* S2 Se2 Sn1 Ti1 (Cm, No. 8), As on the S site (site 3 of 3), site fraction 1/12: LDA D(E) averaged from about 0.4 eV below to about 0.4 eV above EF 0.297 states/eV per atom
* A15 Mo3Pt (Pm-3n), Ag substituting for Pt, 1 in 8: PBEsol D(E) averaged from about 0.4 eV below to about 0.4 eV above EF 0.953 states/eV per atom